Calculated properties

Formula; Space group; Case; Functional; Remark; Result
monoclinic Ta₄CN(010); No. 12; 6.2 Å film; HISS; -; computed band gap 0.00 eV
trigonal VW₂TaS₈; No. 156; neutral Oᵢ center, 36-atom cell, from the pure elements; r²SCAN+D3(BJ); doubtful; defect formation energy 0.68 eV
tetragonal Nb₄ZnSi; No. 124; neutral V_Nb center, 24-atom cell; r²SCAN; -; "mean outward shift of the defect site's first shell of neighbours -0.001 Å; largest shift of a host atom 0.200 Å"
triclinic SnAu₂F₈; No. 2; two-dimensional (2D) nanosheet, 2 layers; r²SCAN+D3(BJ); -; mean electron mass 2.49 electron masses
tetragonal Hg₅S₂Se₂Te(100); No. 119; 6.5 Å film; r²SCAN; -; "mean distance to the nearest neighbour 2.602 Å; distance between the film's outermost nuclei 5.055 Å; shortest distance between two atoms 2.513 Å"
SnGe; Cm; neutral Ge vacancy (next to 1 Ge and 3 Sn), 36-atom cell, Sn-rich; MACE-MPA-0 (machine-learned potential); -; defect formation energy 0.91 eV
Y4Zr2As5P; Cm; -; LDA; -; density of states within about 0.4 eV of the Fermi level 0.310 states/eV per atom
Mg2PdAl; P63/mmc; (0001) surface, 8.6 Å film; PET-OMAD-S (machine-learned potential); -; surface energy 0.85 J/m²